Simulation summary

We ran DFT (r2SCAN) on PdIn in P6₃/mmc, no. 194 and found that its crystallographic density Dx is 9.075 g/cm^3, its average nearest-neighbour interatomic distance is 2.742 Å, its cell parameter a is 4.075 Å, its lattice parameter c is 5.630 Å and its mean distance d_avg of the 8 nearest atoms from the Pd site is 2.760 Å.
When Pt₃SiGe₄ in R3m, no. 160 is calculated with vdW-DF-cx (remark: doubtful: it includes the strain energy of another functional's geometry), the ΔHf is 0.0 eV per atom.